1. amorphous SiO2 of low density, one Kr atom, at one cell's bottleneck, in a ring of 10 Si and 10 O atoms, centred 2.87 Å from the nearest atom of the undisturbed glass, closest contact Kr to O 3.01 Å: rev-vdW-DF2 on r2SCAN+rVV10 geometries (remark: not checked against measurements; the glass is a bond-switching model) barrier to permeation (highest point of the easiest path through the glass, relative to the free gas) 0.09 eV, barrier to diffusion (highest point of the easiest path through the glass, relative to the lowest site) 0.37 eV